Simulation summary

Compound & Symmetry & Method & ΔHf [eV/atom] \\
\hline
Ag3Sn3Se8 & #166 & r2SCAN+rVV10 & -0.30 \\